Calculated properties

Calculations on clinopyroxene NaInGe<sub>2</sub>O<sub>6</sub> with HSE06 yield a calculated band gap of 4.37 eV.